Task: estimate the r²SCAN result for a Ga atom (with a share of the trapped electrons; neighbours O at 1.86, 1.93 and 1.93 Å; nearest metal Ga at 2.55 Å; 1.32 Å from the defect) at an O vacancy (charge 0; the missing O was bonded to 2 Ga and 1 Zn; nearest metals Ga at 1.3 Å, Ga at 1.5 Å, Zn at 3.1 Å, Ga at 3.9 Å and In at 3.9 Å) in low-density a-InGaZnO₄ model with ρ = 5.24 g·cm⁻³ (remark: not checked against measurements; a learned potential made the glass; with the core hole its sign may differ).
Answer: initial-state ΔBE(Ga 1s) vs. the Ga mean in the defect-free film 0.00 eV and Ga 1s binding energy shift without final-state effects, relative to the same atom in the absence of the defect 0.14 eV

Q: What does DLPNO-CCSD(T)/CBS//B3LYP-D4 plus ωB97M-V/SMD solvation give for the hydrolytic cleavage in water of the silicon–fluorine bond on a halogen-etched silicon surface modeled as a Si(SiH₃)₃–F cluster (no further explicit waters, etchant at 1 mol/L, direct path with no adduct) (remark: this method missed its lab check; the change with temperature is unreliable)?
A: The common logarithm of the transition-state theory (TST) rate per bond per second in pure water at 80 °C is -8.7 and the common logarithm of the transition-state theory (TST) rate per bond per second in pure water at 160 °C is -5.6.

Q: What does r2SCAN on r2SCAN+rVV10 geometries give for the adsorbed product of the step SiH3(NiPr2) → SiH3* + NiPr2* on bare Al(111) (coverage 0.91 per nm²) (remark: the product may have lower forms)?
A: The work function of the adsorbate-covered surface is 4.04 eV.

Task: estimate the r2SCAN molecular dynamics result for the recoil ejection of OH from the surface of α-cristobalite SiO₂(101) with 2.4 OSiMe3 and 2.4 OH per nm² (kick along the outward normal to the group OH as a whole, which has 1 O-Si bond to the surface and whose O lies 4.38 Å below the highest atom, 1.63 nm² cell at 0 K, one trajectory after a recoil of 7.402 eV).
Answer: maximum substrate atom displacement at the moment of OH escape 0.41 Å

Task: estimate the CCSD(T)//ωB97X-D3(BJ) result for the gas-phase insertion pathway from RhH(CO)₄ + SiHCl to Rh(SiH₂Cl)(CO)₄ (remark: the same calculation in ωB97M-V missed its lab check on activation energies; its basis overbinds saddles with such heavy atoms, so the barrier is probably too low).
Answer: enthalpic barrier at 298 K from infinitely separated reactants along the singlet reaction path -18.1 kJ/mol

Q: What does RPBE//rev-vdW-DF2 give for I abstraction from adsorbed SiIOC(CH₃)(CHC(CH₃)(O)), giving SiOC(CH₃)(CHC(CH₃)(O))* + I*, on Co/Si-terminated CoSi₂(110) (remark: DFT didn't follow the whole path)?
A: The activation energy from the adsorbed reactant is 0.38 eV.

Q: What does r2SCAN molecular dynamics give for one impact of a neutral 25 eV Ar atom on GaN(0001) with three Cl for every four top Ga atoms (incident along the normal, on a line that passes 1.42 Å from Cl 1.8 Å above the top and 0.16 Å from Ga 0.1 Å below the top, slab at 0 K, depths below the host's highest atom, negative above it) (remark: one trajectory, not a mean)?
A: The ΔE_pot at 227.9 fs is 9.18 eV and the ΔE_pot at 438.4 fs is 7.19 eV.

Q: What does r²SCAN give for an O atom (neighbours Ga at 1.86 Å (which has 4 O), Ga at 1.89 Å (4 O), Ga at 2.00 Å (4 O); 2.58 Å from the defect) at an O vacancy holding one H (charge +1; as H on metal; the missing O was bonded to 2 Ga and 1 Zn; nearest metals Ga at 1.7 Å, Zn at 1.8 Å, Ga at 3.0 Å, Zn at 3.3 Å and Ga at 3.5 Å) in amorphous Ga-Zn-O with Ga:Zn = 2:1 (remark: such values missed their lab check; a learned potential made the glass)?
A: The ¹⁷O QCC (C_Q) is 5.34 MHz and the EFG asymmetry parameter η is 0.12.

Q: What does rev-vdW-DF2 give for the H₂O adsorbate on the CoAl(110) slab with mixed Al–Co termination and a pre-existing adlayer of 6.6 AlCl units per nm² (0.91 nm² cell) (remark: this method missed its lab check on clean surfaces; an adsorbed state may be short-lived)?
A: The adsorption energy E_ads (negative = bound) is -0.35 eV and the change in adsorption energy relative to the clean surface (positive = weaker binding) is 0.10 eV.

Q: What does r²SCAN give for an O atom (bonded to 3 In and 1 Zn; 3.77 Å from the defect) at interstitial H (charge -1; as H on metal; nearest metals Zn at 1.6 Å, In at 1.9 Å, In at 3.0 Å, In at 3.4 Å and In at 3.5 Å) in amorphous In-Ga-Zn-O (In:Ga:Zn = 3:1:1) (remark: such values missed their lab check; a learned potential made the glass; usually not the lowest form at this charge; the sign means little, as η is near 1)?
A: The ¹⁷O QCC (C_Q) is -0.76 MHz and the EFG asymmetry parameter η is 0.96.

Q: What does ωB97M-V//ωB97X-D3(BJ) give for the gas-phase protolysis TaF5 + PH3 → Ta(PH2)F4 + HF (remark: this method missed its lab check on transition metals' reaction enthalpies)?
A: The ΔrH(298 K) is 133.2 kJ/mol, the molar Gibbs energy change on reaction at 100 °C and a pressure of 1 bar is 130.4 kJ/mol, the molar Gibbs energy change on reaction at 200 °C and a pressure of 1 bar is 129.3 kJ/mol, the molar Gibbs energy change on reaction at 300 °C and a pressure of 1 bar is 128.0 kJ/mol and the molar Gibbs energy change on reaction at 400 °C and a pressure of 1 bar is 126.5 kJ/mol.

Task: estimate the rev-vdW-DF2 result for dissociation of adsorbed MoF₆ into MoF₅* and F* on Si-terminated Mo₃Si(110) bearing 5.9 CH₃ per nm² (1.35 nm² cell) (remark: this method missed its lab check on clean surfaces' barriers; the layer rearranges into a higher form than its reference, and a lower one may exist; DFT didn't follow the whole path).
Answer: activation energy from the adsorbed reactant 0.50 eV and change in apparent activation energy relative to the clean surface, both measured from the gas phase 0.31 eV

Task: estimate the transition-state theory on RPBE//r2SCAN+rVV10 result for the etch step CF4(g) → CF2 (on 1 W) + 2 F (each on 1 W) (CF4 breaking its C-F bond) on W (110) surface, no adsorbates (1.13 nm² cell) (remark: not checked against measurements).
Answer: lg(r/s⁻¹) per free surface site at 25 °C, starting from the gas at a pressure of 1 Torr -20.4, lg(r/s⁻¹) per free surface site at 250 °C, starting from the gas at a pressure of 1 Torr -10.0 and lg(r/s⁻¹) per free surface site at 600 °C, starting from the gas at a pressure of 1 Torr -4.2

Q: What does TASK give for C on O's site near the interface of amorphous SiO2 on β-Ga2O3(-201) (3.2 Å into the β-Ga2O3 from interface 1) (remark: one site in one model; shallow levels aren't counted; includes a wider rearrangement of the stack; its depth differs with its charge)?
A: The stable charge with the Fermi level at the VBM of β-Ga₂O₃ is 6 e and the favoured charge state q at EF = E_CBM of β-Ga₂O₃ is -2 e.

Task: estimate the HSE result for interstitial Mo (Moᵢ) in rutile GeO₂ [P4₂/mnm] (remark: a lower state may be missing; less sure for a partly filled d or f shell; the host's gap may be too narrow; this method missed its lab check).
Answer: transition level (+5/+4) above Ev 1.21 eV and transition level (+5/+4) below Ec 2.56 eV

Q: What does r²SCAN give for amorphous indium titanium oxide (In:Ti = 5:1 in atomic ratio) with interstitial hydrogen (155-atom sample no. 6, Fermi level at the conduction band minimum, against ½H2) (remark: a learned potential made the glass; not checked against measurements)?
A: The ΔEf of the most stable configuration among the sites, q = +1 is -1.31 eV and the lowest formation energy over sites at charge -1, considering only hydride configurations at -1 is 0.92 eV.